Calculated properties

When BeZn3S3Se [R3m] is calculated with PET-MAD-S 1.6 (machine-learned potential), the shear modulus (VRH average) is 37.41 GPa, the Young's modulus (Voigt–Reuss–Hill average) is 96.19 GPa, the elastic stiffness constant C11 is 128.0 GPa, the elastic stiffness constant C12 is 49.95 GPa, the elastic stiffness constant C13 is 41.07 GPa and the elastic stiffness constant C33 is 154.0 GPa.
When NiPd3Ge2Si2 [Pm] is calculated with PET-OMat-S (machine-learned potential), the shear modulus (VRH average) is 46.97 GPa, the Young's modulus (Voigt–Reuss–Hill average) is 126.3 GPa, the highest phonon frequency at q = 0 for the cell used in the calculation is 355.6 cm-1 and the ΔE_mix vs. Pmc21 Ni2GeSi and Pmc21 Pd2GeSi is 21.54 meV atom⁻¹.
We ran PET-OMAD-S (machine-learned potential) on MgCdAl4S8 [F-43m] and found that its shear modulus (VRH average) is 29.75 GPa, its Young's modulus (Voigt–Reuss–Hill average) is 79.61 GPa, its elastic stiffness constant C11 is 100.6 GPa, its elastic stiffness constant C12 is 72.55 GPa, its elastic stiffness constant C44 is 48.96 GPa and its highest phonon frequency at q = 0 for the cell used in the calculation is 423.3 cm-1.
When ordered Hg0.5Zn0.5Se0.5S0.5 [P3m1] is calculated with PET-OMAD-S (machine-learned potential), the shear modulus (VRH average) is 20.63 GPa, the Young's modulus (Voigt–Reuss–Hill average) is 55.35 GPa, the elastic stiffness constant C11 is 79.63 GPa, the elastic stiffness constant C12 is 43.91 GPa, the elastic stiffness constant C13 is 41.60 GPa and the elastic stiffness constant C33 is 117.0 GPa.